Computed values

A neutral tungsten vacancy (V(W)) (5-fold site) in CrW2TeO12 in P1 (supercell of 32 atoms) was studied in hybrid DFT (HSE06), where its theoretical largest energy gap near the Fermi level equals 2.446 eV, its theoretical E$_{LUMO}$ − E$_{HOMO}$ equals 2.446 eV, its net spin magnetic moment per cell equals 6 μB and its largest local spin magnetic moment μ$_{spin}$ equals 1.745 μB.
Within r2SCAN+rVV10, alpha-Na$_{2}$Cr$_{2}$O$_{7}$ is found to have a theoretical largest energy gap near the Fermi level of 2.795 eV and a theoretical E$_{LUMO}$ − E$_{HOMO}$ of 2.795 eV.
Te$_\text{Cd}^{×}$ (site 4 of 4) in CdZnTe$_{2}$ in R3m (48-site supercell) was studied in hybrid DFT (HSE06), where its theoretical largest energy gap near the Fermi level equals 1.462 eV and its theoretical E$_{LUMO}$ − E$_{HOMO}$ equals 1.462 eV.
Within DFT (LDA), akimotoite (MgSiO3) in R-3 is found to have a theoretical largest energy gap near the Fermi level of 6.160 eV and a theoretical E$_{LUMO}$ − E$_{HOMO}$ of 6.160 eV. When MgSiO3 (enstatite, Pbca) is measured, the band gap is 8.8 eV (300 K, normal-incidence specular reflectance).
InGa5Al2N8 in P-4m2 was studied in PBE0, where its theoretical largest energy gap near the Fermi level equals 3.801 eV and its theoretical E$_{LUMO}$ − E$_{HOMO}$ equals 3.801 eV.
Sr2LuBiO6 in C2/m was studied in DFT-PBEsol (remark: doubtful), where its theoretical largest energy gap near the Fermi level equals 1.958 eV.
Within hybrid DFT (HSE06), Se$_\text{Ge}^{×}$ in GeSe$_{2}$ in I$\bar{4}$2d (30-site supercell) is found to have a theoretical largest energy gap near the Fermi level of 1.706 eV and a theoretical E$_{LUMO}$ − E$_{HOMO}$ of 1.706 eV. Experiment gives undoped GeSe2 (amorphous) an optical gap of 2.2 eV (optical absorption).
Within DD-r2SCANH, As$_\text{Ge}$ in Ge$_{2}$N$_{2}$O in Cm (site fraction 1/12) (remark: doubtful) is found to have a theoretical largest energy gap near the Fermi level of 2.753 eV.
Mg substituting for Na (site 1 of 3) in Na2ZrSe3 in C2/m (1 in 12) was studied in hybrid DFT (HSE06), where its theoretical largest energy gap near the Fermi level equals 1.522 eV and its largest local spin magnetic moment μ$_{spin}$ equals 0.137 μB.
Within B1WC, BeZnSn$_{2}$As$_{4}$ in I$\bar{4}$ is found to have a theoretical largest energy gap near the Fermi level of 1.153 eV and a theoretical E$_{LUMO}$ − E$_{HOMO}$ of 1.153 eV.
Within mBJ, Ge$_\text{Nb}^{×}$ in half-Heusler NbIrGe in F$\bar{4}$3m (24-site supercell) (remark: doubtful: the moment doesn't fit the electron count, so bands are partly filled on this k-mesh) is found to have a theoretical largest energy gap near the Fermi level of 0.610 eV and a theoretical E$_{LUMO}$ − E$_{HOMO}$ of 0.000 eV.
S$_\text{O}$ in hexagonal delafossite ScCuO$_{2}$ (site fraction 1/16) was studied in hybrid DFT (HSE06), where its theoretical largest energy gap near the Fermi level equals 3.262 eV and its theoretical E$_{LUMO}$ − E$_{HOMO}$ equals 3.262 eV. When undoped ScCuO2 (phase not stated) is measured, the optical gap is 3.3 eV.
S$_\text{Cl}$ in Rb$_{2}$AuCl in R$\bar{3}$m (site fraction 1/7) was studied in DSH (remark: doubtful), where its theoretical largest energy gap near the Fermi level equals 2.705 eV.
Ge$_\text{Pb}$ in pyrite-type PbO$_{2}$ in Pa$\bar{3}$ (25% Ge doping) was studied in MS0, where its theoretical largest energy gap near the Fermi level equals 1.508 eV and its theoretical E$_{LUMO}$ − E$_{HOMO}$ equals 0.000 eV. Measurements on undoped PbO2 (β, P42/mnm) find an optical gap of 1.7 eV.
Al$_\text{Ga}^{×}$ (site 4 of 7) in Ga$_{7}$AlSe$_{7}$S in P3m1 (48-site supercell) was studied in DD-PBE0, where its theoretical largest energy gap near the Fermi level equals 1.858 eV and its theoretical E$_{LUMO}$ − E$_{HOMO}$ equals 1.858 eV.
RbTe in Pbam was studied in DFT-PBEsol, where its theoretical largest energy gap near the Fermi level equals 0.857 eV and its theoretical E$_{LUMO}$ − E$_{HOMO}$ equals 0.857 eV.